interstitial O at the asymmetric 33.6° grain boundary (-2 -13 5)/(-3 -3 2) (Σ33) in bcc Mo, site ranked 18 of 90 from the most stable by a learned potential, 0.72 solute atoms per nm²; RPBE (remark: not checked against measurements); segregation energy vs. lowest-energy bulk site in Mo (E_seg < 0: bound): -1.85 eV